First-principles data

Within HSE06-D3(BJ)//r²SCAN+rVV10, the etch step (*Si)GeCl3 + Cl(g) → *Si• + GeCl4(g) (Cl• breaking the last Ge-Si back bond, from the Ge side) on Si(111) with one H bonded to every outermost Si atom (surface unit cell of 1.15 nm²) (remark: this method missed its lab check on barriers; semilocal DFT tends to lower or remove radicals' barriers; the saddle covers only a later part of the step; without the halogen atom's spin-orbit coupling) is found to have a transition state energy with respect to the separated reactants of -0.45 eV.
Within transition-state theory on ωB97M-V//r²SCAN+rVV10, (cyclopentadienyl)tris(dimethylamido)hafnium adsorbed on a full inhibitor layer of butanoic acid (bound by nPrCOOH + OH* → C4H7O2* + H2O; 3.4 per nm²) on non-crystalline SiO₂ with 4.1 surface OH groups per square nanometer (1.45 nm² surface unit cell) (remark: not checked against measurements; one patch of a glass that a learned potential made; the slab has a lower form; with estimated vibrations) is found to have an Arrhenius activation energy of molecular desorption at 250 °C of 0.86 eV, a log10 of the rate coefficient for molecular desorption in s⁻¹ at 150 °C of 8.9, a log10 of the rate coefficient for molecular desorption in s⁻¹ at 250 °C of 10.8 and a log10 of the rate coefficient for molecular desorption in s⁻¹ at 350 °C of 12.2.
Within DFT (r2SCAN), an extra Sn atom in amorphous SiOₓ with x = 1.5 (charge +2, Fermi level at mid-gap, mean over cells' lowest sites) (remark: not checked against measurements; the glass is a bond-switching model) is found to have a dissolution energy relative to bulk Sn of 4.21 eV and an E_sol vs. isolated Sn atom of 1.08 eV.
Within PBEsol ΔSCF on r²SCAN+rVV10 geometries, a surface Ir atom (bonded to 9 Ir, and to O of the adsorbate; 0.1 Å above the adsorbate-free surface's top heavy atom) beside reacted HCHO (split into CHO (on Ir) and H (on Ir)) on bare Ir(111) (coverage 0.98 per nm²) (remark: other products may be lower) is found to have a binding energy of the Ir 4f7/2 photoemission line (zero at the Fermi level, calibrated using one measured line) of 60.65 eV and a XPS chemical shift of Ir 4f7/2 from the substrate component of -0.16 eV.
Within DFT (r2SCAN), C on In's site at the antiphase boundary on (110) in InAs (F-43m) (after sliding sideways from the ideal structure, charge +1) is found to have a Bader charge of C at the site nearest the fault plane of -0.93 e, a nearest-neighbour distance of C at the site closest to the fault plane of 2.089 Å, a Q_Bader(C), far from the fault of -0.80 e and a dNN(C) far from the fault of 2.107 Å.
the aqueous cleavage of the Si-N bond of Si(NH2)2(OH)-NHSiH3 (a cluster model of silicon nitride) by OH⁻ (3 further explicit waters, etchant at 1 mol/L, associative path) was studied in LC-ωPBE-D3(BJ)/SMD//B3LYP-D4 (remark: this method missed its lab check), where its ΔG of the reactant complex vs. separated reactants (25 °C) equals -1.0 kJ/mol, its Gibbs free energy of the first transition state (Si-O bond formation) relative to the separated reactants at 25 °C equals 59.1 kJ/mol, its Gibbs free energy at 25 °C of adduct intermediate Int1 referenced to the infinitely separated reactants equals 25.4 kJ/mol, its Gibbs free energy of the second transition state (H transfer) relative to the separated reactants at 25 °C equals 57.8 kJ/mol, its ΔG(separated reactants → adduct Int2) at 25 °C equals 57.9 kJ/mol and its ΔG(separated reactants → product complex) at 25 °C equals -16.3 kJ/mol.
Within transition-state theory on optB88-vdW//r²SCAN+rVV10, HfCl4 adsorbed on a full inhibitor layer of diethyl sulfide (bound by Et2S → C2H5S* + C2H5*; 2.7 per nm²), less one molecule per cell, on bare W(110) (1.48 nm² cell) (remark: not checked against measurements; with estimated vibrations) is found to have an Arrhenius activation energy of molecular desorption at 250 °C of 2.22 eV, a log10 of the rate coefficient for molecular desorption in s⁻¹ at 150 °C of -8.1, a log10 of the rate coefficient for molecular desorption in s⁻¹ at 250 °C of -3.0 and a log10 of the rate coefficient for molecular desorption in s⁻¹ at 350 °C of 0.4.
Within LAK on r²SCAN geometries, an O atom (neighbours Ga at 1.81 Å (which has 4 O), Ga at 1.81 Å (3 O), Zn at 1.97 Å (4 O); 3.06 Å from the defect) at an O vacancy holding one H (charge 0; as H on metal; the missing O was bonded to 2 Ga and 1 Zn; nearest metals Ga at 1.8 Å, Ga at 1.9 Å, Zn at 2.6 Å, Ga at 3.5 Å and Zn at 3.6 Å) in amorphous In-Ga-Zn-O (In:Ga:Zn = 1:3:2) (remark: not checked against measurements; a learned potential made the glass; this form is never the stable one in HSE06) is found to have a ¹⁷O Fermi contact term of -72.8 MHz, a principal ¹⁷O hyperfine coupling constant of smallest magnitude of -60.5 MHz, a principal ¹⁷O hyperfine coupling constant of intermediate magnitude of -60.8 MHz and a principal value of A(¹⁷O) with the largest magnitude of -97.1 MHz.
Within HSE06 on r²SCAN geometries, an In atom (bonded to 6 O at 2.10 to 2.21 Å) in amorphous In-Ga-Zn oxide (In:Ga:Zn = 4:2:3) (defect-free, quenched sample 4) (remark: such values missed their lab check, which had only other elements; a learned potential made the glass) is found to have a nuclear quadrupole interaction constant C_Q(¹¹⁵In) of 122 MHz.
An Y_C center in cubic diamond (carbon) (uncharged, spin moment 1 μB per defect, 1e20 defects per cm³) was studied in HSE06 (partly with r²SCAN force constants) + T-matrix and Boltzmann transport (remark: the same calculation in r2SCAN missed its lab check; leaves out scattering by the defect's spin or reorientation; from a small supercell, whose images affect the defect strongly; rough, as an atom is too loosely held to be harmonic), where its average defect scattering rate of 4 THz phonons from mass contrast alone equals 2.5 ns⁻¹, its average defect scattering rate of 6 THz phonons from mass contrast alone equals 26 ns⁻¹, its average defect scattering rate of 8 THz phonons from mass contrast alone equals 350 ns⁻¹, its average defect scattering rate of 12 THz phonons from mass contrast alone equals 170 ns⁻¹, its average defect scattering rate of 16 THz phonons from mass contrast alone equals 69 ns⁻¹ and its average defect scattering rate of 24 THz phonons from mass contrast alone equals 75 ns⁻¹.
the isolated neutral Y–Sb diatomic system (lowest state found, referenced to the free atoms) was studied in scalar-relativistic PBE0 (remark: not checked against measurements), where its two-body interaction energy at 0.7 Å separation equals 994.5 eV, its two-body interaction energy at 0.8 Å separation equals 596.7 eV, its two-body interaction energy at 0.9 Å separation equals 371.9 eV, its two-body interaction energy at 1 Å separation equals 242.1 eV, its two-body interaction energy at 1.1 Å separation equals 162.6 eV and its two-body interaction energy at 1.2 Å separation equals 111.0 eV.
Within hybrid DFT (HSE06), an Irᵢ center in monoclinic hafnium dioxide (P2₁/c, no. 14) (overall spin moment 1 μB when the defect charge is +2, 0 μB when it is +1) (remark: such values missed their lab check) is found to have a structural relaxation energy of the q = +2 state from the atomic positions of the q = +1 state of 0.92 eV, a Huang–Rhys factor S for relaxation in charge state +2 from the geometry of charge state +1 of 26, an effective mode energy in charge state +2, one-dimensional +2/+1 configuration coordinate of 29 meV, a structural relaxation energy of the q = +1 state from the atomic positions of the q = +2 state of 0.99 eV, a Huang–Rhys factor S for relaxation in charge state +1 from the geometry of charge state +2 of 27 and an effective mode energy in charge state +1, one-dimensional +2/+1 configuration coordinate of 31 meV.
the aqueous cleavage of the Ge-Ge bond of GeH(SiH3)2-GeH3 (a cluster model of SiGe) by HF2⁻ (3 further explicit waters, etchant at 1 mol/L, direct path with no adduct) was studied in LC-ωPBE-D3(BJ)/SMD//B3LYP-D4 (remark: this method missed its lab check; ωB97M-V's barriers for Ge and SiGe are far above those from measured etch rates), where its overall free-energy barrier ΔG‡ (25 °C, largest climb from the reactants or any earlier minimum) equals 183.3 kJ/mol and its log10(k_Eyring/s⁻¹) per bond at 25 °C with 1 mol/L etchant equals -19.3.
the gas-phase reaction GeMe3I → GeMe2I + Me was studied in PBE0-D3(BJ), where its bond dissociation enthalpy at 298 K equals 318.5 kJ/mol and its entropy change of the reaction at 298 K and 1 bar equals 172 J/(mol K).
Within RPBE//rev-vdW-DF2, the surface dissociation step CH₃CC* + * → CH₂CC* + H* on Co/Si-terminated CoSi(100) (remark: not checked against measurements) is found to have a reaction energy at infinite separation of the adsorbed species of 0.86 eV.
The reaction Hf(MeCp)2Me(OMe) → Hf(MeCp)2(OMe)* + Me* (Hf(MeCp)2Me(OMe) = methoxo(methyl)bis(methylcyclopentadienyl)hafnium) at a full inhibitor layer of ethanol (bound by EtOH → C2H5O* + ½ H2; 5.7 per nm²) on bare Ru(0001) surface (lateral cell area 1.57 nm², under 10 Pa of gas) was studied in transition-state theory on rev-vdW-DF2//r²SCAN+rVV10 (remark: not checked against measurements; an unconfirmed saddle; the inhibitors move aside, over an unknown barrier; with estimated vibrations), where its log10 of the first-order rate constant for reaction of the adsorbed species, in s⁻¹, at 250 °C equals -13.1.
Within r²SCAN + spin-orbit coupling + Boltzmann transport with a constant relaxation time, Y₂Ni₂In (Cmmm, no. 65) (r2SCAN-optimized geometry with lattice parameters c < a < b) (remark: the same calculation in r2SCAN missed its lab check on Hall coefficients for a constant mean free path; a component's sign depends on the scattering that is assumed; so anisotropic that a polycrystal's value can lie far from the mean) is found to have an ordinary RH (B ∥ a, B → 0, 295 K) of -2.80 ×10⁻¹⁰ m³/C, an ordinary Hall effect (OHE) coefficient in a weak b-axis magnetic field at 295 K (negative for electrons) of -0.097 ×10⁻¹⁰ m³/C, a low-field ordinary Hall coefficient RH at 295 K for B ∥ c of -1.25 ×10⁻¹⁰ m³/C and an ordinary Hall coefficient R0 in the weak-field limit at 295 K, averaged over directions (negative for electron-like carriers) of -1.38 ×10⁻¹⁰ m³/C.
Within LAK on r²SCAN geometries, an In atom (with a share of the trapped electrons; neighbours O at 2.06, 2.20 and 2.25 Å; nearest metal Zn at 2.48 Å; 4.01 Å from the defect) at interstitial H (charge -1; as a hydroxyl; nearest metals Zn at 2.2 Å, Zn at 2.4 Å, In at 2.8 Å, Ga at 2.9 Å and Zn at 3.1 Å) in InGaZnO₄ with an amorphous structure (remark: such values missed their lab check, which had only other elements; a learned potential made the glass; metals trap two of the electrons, and in HSE06 such forms are almost never as stable as charge +1; includes a lasting rearrangement of the glass) is found to have a nuclear quadrupole interaction constant C_Q(¹¹⁵In) of -430 MHz and an electric-field-gradient (EFG) asymmetry η of 0.35.
Within hybrid DFT (HSE06), a Zn_Mo center in 3R-molybdenum(IV) sulfide is found to have a 0–0 transition energy for hole capture starting from charge state -2 of 0.85 eV, a relaxation energy for hole capture in charge state -2 of 0.08 eV, a vertical emission energy for radiative hole capture by the -2 state of 0.77 eV and a photoluminescence linewidth at 300 K for recombination of a valence-band hole with the defect in charge state -2 of 0.15 eV.
ion-pair production in the gas phase (e + PdOCl → PdO⁺ + Cl⁻ + e) was studied in PBE0-D3(BJ)//ωB97X-D3(BJ) (remark: not checked against measurements), where its thermochemical threshold at 0 K equals 8.45 eV.
Within HISS + transition-state theory with a kT/h prefactor, ordinary In–O bond in the vicinity of the interface of amorphous Al₂O₃ on amorphous InGaZnO₄ (3.3 Å into the amorphous InGaZnO4 from interface 2, total charge 0, reaction: In-O + NH3 → In-NH2 + H-O) (remark: one path at one site in one model; not checked against measurements) is found to have a log10(k_forward [s⁻¹]), ZPE included, at 125 °C of 1.1, a log10(k_forward [s⁻¹]), ZPE included, at 400 °C of 6.2, a log10 of the backward rate constant in s⁻¹, including ZPE correction, at 125 °C of 6.6 and a log10 of the backward rate constant in s⁻¹, including ZPE correction, at 400 °C of 9.4.
Within rev-vdW-DF2, an adlayer of NO on the Si termination of TaSi₂(10-12) (1.53 nm² surface supercell) (remark: not checked against measurements; the surface itself rearranges; at best metastable in rev-vdW-DF2) is found to have an average adsorption energy per adsorbate at a coverage of 5.2 nm⁻² (negative if bound) of -2.55 eV, an average adsorption energy per adsorbate at a coverage of 6.5 nm⁻² (negative if bound) of -2.49 eV and an average adsorption energy per adsorbate at a coverage of 9.2 nm⁻² (negative if bound) of -2.21 eV.
the reaction CHCHCHCHCHC* → CHCHCHC* + C2H2* on Al-terminated γ-TiAl(110) was studied in optB88-vdW//rev-vdW-DF2 (remark: not checked against measurements), where its reaction energy at infinite separation of the adsorbed species equals -0.64 eV.
Within optB86b-vdW, a bilayer of H-MoSTe (Te-Mo-S from the bottom) on WSe2 midway between AbA BaB and AbA CbC stacking (anion positions in capital letters, lowest plane first, strained to remove the lattice mismatch) (remark: not checked against measurements; sensitive to the choice of valence shells) is found to have an energy relative to AbA BaB stacking of 32.32 meV per unit cell and an interlayer separation measured between the facing planes of atoms of 3.530 Å.